crystal  symmetry  functional  surface energy [J/m²]
monoclinic Sr2InAl3 (001)  Cm, No. 8  r2SCAN meta-GGA  0.60